[rVV10] monoclinic Ti₂ZrS₅Se (Cm): isotropic shear modulus μ (Hill approximation) = 23.00 GPa, modulus of elasticity (Hill average) = 57.57 GPa, Poisson's ratio ν_H in the Hill approximation = 0.252
[PET-OMat-S+D3(BJ) (machine-learned potential)] Al2PAs (I-42d): isotropic shear modulus μ (Hill approximation) = 42.89 GPa, modulus of elasticity (Hill average) = 109.4 GPa, c11 = 119.0 GPa, c12 = 61.66 GPa, c13 = 62.23 GPa, c33 = 119.1 GPa
[MACE-MPA-0 (machine-learned potential)] PdAg7 (Fm-3m): isotropic shear modulus μ (Hill approximation) = 31.00 GPa, modulus of elasticity (Hill average) = 83.62 GPa, c11 = 114.5 GPa, c12 = 81.03 GPa, c44 = 46.84 GPa, Poisson's ratio ν_H in the Hill approximation = 0.349
[MACE-MPA-0 (machine-learned potential)] rhombohedral AlAgRu₄Mo₂ (R3̄m): isotropic shear modulus μ (Hill approximation) = 66.20 GPa, modulus of elasticity (Hill average) = 183.1 GPa, c11 = 394.1 GPa, c12 = 224.8 GPa, c13 = 183.5 GPa, c33 = 379.1 GPa
[PET-OMat-S (machine-learned potential)] orthorhombic ordered Cd₀.₂₅Zn₀.₇₅S₀.₅Se₀.₅ (Amm2): isotropic shear modulus μ (Hill approximation) = 25.74 GPa, modulus of elasticity (Hill average) = 67.15 GPa, Poisson's ratio ν_H in the Hill approximation = 0.304, polycrystalline longitudinal elastic wave velocity v_l = 4.403 km s⁻¹, transverse sound velocity v_t of the polycrystalline aggregate = 2.335 km s⁻¹, Θ_D (elastic) = 271.9 K
[PET-MAD-S 1.6 (machine-learned potential)] monoclinic Al₃Ru₂Ti (Pm): isotropic shear modulus μ (Hill approximation) = 81.24 GPa, modulus of elasticity (Hill average) = 204.0 GPa, Poisson's ratio ν_H in the Hill approximation = 0.255, polycrystalline longitudinal elastic wave velocity v_l = 6.293 km s⁻¹, transverse sound velocity v_t of the polycrystalline aggregate = 3.607 km s⁻¹, Θ_D (elastic) = 487.4 K
[GGA-PBEsol] tetragonal AlCuI₄ (I4̄): isotropic shear modulus μ (Hill approximation) = 7.08 GPa, modulus of elasticity (Hill average) = 16.86 GPa, c11 = 14.79 GPa, c12 = 1.64 GPa, c13 = 9.11 GPa
[PET-MAD-S 1.6 (machine-learned potential)] monoclinic Ba₄ClF₇ (Pm): isotropic shear modulus μ (Hill approximation) = 9.79 GPa, modulus of elasticity (Hill average) = 26.79 GPa, Poisson's ratio ν_H in the Hill approximation = 0.368, polycrystalline longitudinal elastic wave velocity v_l = 3.119 km s⁻¹, transverse sound velocity v_t of the polycrystalline aggregate = 1.423 km s⁻¹, Θ_D (elastic) = 174.4 K
[vdW-DF2] tetragonal Li₂CsSeCl (I4mm): isotropic shear modulus μ (Hill approximation) = 12.87 GPa, modulus of elasticity (Hill average) = 32.33 GPa, c11 = 47.76 GPa, c12 = 8.65 GPa, c13 = 14.13 GPa
[SevenNet-l3i5 (machine-learned potential)] CdTa2O6 (C2/m): isotropic shear modulus μ (Hill approximation) = 43.91 GPa, modulus of elasticity (Hill average) = 115.3 GPa, Poisson's ratio ν_H in the Hill approximation = 0.313, polycrystalline longitudinal elastic wave velocity v_l = 4.610 km s⁻¹, transverse sound velocity v_t of the polycrystalline aggregate = 2.404 km s⁻¹, Θ_D (elastic) = 333.4 K
[PET-OMAD-S (machine-learned potential)] GeHfO3 (R3m): isotropic shear modulus μ (Hill approximation) = 48.47 GPa, modulus of elasticity (Hill average) = 128.8 GPa, c11 = 245.8 GPa, c12 = 138.9 GPa, c13 = 78.79 GPa, c33 = 133.4 GPa
[PET-MAD-S 1.6 (machine-learned potential)] tetragonal GaLuAg₂Se₄ (I4̄): isotropic shear modulus μ (Hill approximation) = 10.56 GPa, modulus of elasticity (Hill average) = 29.59 GPa, c11 = 57.64 GPa, c12 = 44.64 GPa, c13 = 45.99 GPa, c33 = 62.55 GPa
[rVV10] Zr3TeSe5 (P31m): isotropic shear modulus μ (Hill approximation) = 20.95 GPa, modulus of elasticity (Hill average) = 51.73 GPa, c11 = 96.49 GPa, c12 = 21.58 GPa, c13 = 11.14 GPa, c33 = 40.51 GPa
[MACE-MPA-0 (machine-learned potential)] trigonal SnNi₂MnSc₂ (P3̄m1): isotropic shear modulus μ (Hill approximation) = 35.07 GPa, modulus of elasticity (Hill average) = 91.81 GPa, c11 = 113.7 GPa, c12 = 63.59 GPa, c13 = 47.29 GPa, c33 = 185.9 GPa
[GGA-PBEsol] Ge3P4 (P-43m): isotropic shear modulus μ (Hill approximation) = 43.41 GPa, modulus of elasticity (Hill average) = 105.0 GPa, c11 = 104.4 GPa, c12 = 37.94 GPa, c44 = 51.89 GPa, Poisson's ratio ν_H in the Hill approximation = 0.209
[Stillinger-Weber (force field)] trigonal Zn₂Hg₄S₃Se₃ (P3m1): isotropic shear modulus μ (Hill approximation) = 25.29 GPa, modulus of elasticity (Hill average) = 67.40 GPa, c11 = 102.6 GPa, c12 = 51.80 GPa, c13 = 46.39 GPa, c33 = 108.3 GPa
[PET-OMat-S (machine-learned potential)] Y4AsN3 (Pm-3m): isotropic shear modulus μ (Hill approximation) = 85.34 GPa, modulus of elasticity (Hill average) = 208.9 GPa, ω_max(Γ) of the simulation cell = 340.6 cm-1, Poisson's ratio ν_H in the Hill approximation = 0.224, polycrystalline longitudinal elastic wave velocity v_l = 6.545 km s⁻¹, transverse sound velocity v_t of the polycrystalline aggregate = 3.904 km s⁻¹
[GGA-PBEsol] rhombohedral ordered Cd₀.₂Zn₀.₈O (R3m): isotropic shear modulus μ (Hill approximation) = 32.05 GPa, modulus of elasticity (Hill average) = 88.99 GPa, c11 = 176.7 GPa, c12 = 111.1 GPa, c13 = 99.98 GPa, c33 = 223.9 GPa
[PET-MAD-S 1.6 (machine-learned potential)] orthorhombic WTi₂Ta₃ (Cmmm): isotropic shear modulus μ (Hill approximation) = 26.29 GPa, modulus of elasticity (Hill average) = 74.05 GPa, Poisson's ratio ν_H in the Hill approximation = 0.408, polycrystalline longitudinal elastic wave velocity v_l = 3.598 km s⁻¹, transverse sound velocity v_t of the polycrystalline aggregate = 1.417 km s⁻¹, Θ_D (elastic) = 184.6 K
[r²SCAN] monoclinic copper scandium oxide (C2/m): isotropic shear modulus μ (Hill approximation) = 48.04 GPa, modulus of elasticity (Hill average) = 130.2 GPa, ω_max(Γ) of the simulation cell = 700.3 cm-1, Poisson's ratio ν_H in the Hill approximation = 0.355, polycrystalline longitudinal elastic wave velocity v_l = 6.860 km s⁻¹, transverse sound velocity v_t of the polycrystalline aggregate = 3.250 km s⁻¹
[rVV10] triclinic AlNaP₂SeS₅ (P1): isotropic shear modulus μ (Hill approximation) = 16.25 GPa, modulus of elasticity (Hill average) = 41.18 GPa, ω_max(Γ) of the simulation cell = 520.4 cm-1, enthalpy of mixing ΔH_mix from the C2 end members NaAlP₂Se₆ and NaAlP₂S₆ = 3.676 meV per atom, Poisson's ratio ν_H in the Hill approximation = 0.267
[MACE-MPA-0 (machine-learned potential)] Nb3Al2 (P4/mbm): isotropic shear modulus μ (Hill approximation) = 88.91 GPa, modulus of elasticity (Hill average) = 232.4 GPa, c11 = 312.9 GPa, c12 = 152.5 GPa, c13 = 159.1 GPa, c33 = 249.0 GPa
[GGA-PBEsol] TiPtSi (P-62m): isotropic shear modulus μ (Hill approximation) = 101.0 GPa, modulus of elasticity (Hill average) = 260.4 GPa, ΔE relative to Pnma = 46.97 meV per atom, Poisson's ratio ν_H in the Hill approximation = 0.288, polycrystalline longitudinal elastic wave velocity v_l = 5.752 km s⁻¹, transverse sound velocity v_t of the polycrystalline aggregate = 3.136 km s⁻¹
[SevenNet-0 (machine-learned potential)] trigonal Bi₂BaO₆ (P3̄1m): isotropic shear modulus μ (Hill approximation) = 25.71 GPa, modulus of elasticity (Hill average) = 67.06 GPa, c11 = 135.1 GPa, c12 = 69.30 GPa, c13 = 38.22 GPa, c33 = 47.65 GPa